Task: estimate the r²SCAN result for Ag diffusion along the Σ17 (410)[001] symmetric tilt grain boundary in fcc Cu (remark: this method missed its lab check).
Answer: segregation energy from its most stable site in bulk Cu (negative if bound) -0.87 eV